First-principles data

r2SCAN-L predicts that a (001)-oriented surface of tetragonal RhTi2 [I4/mmm] (19.4 Å film) has a work function of 4.11 eV.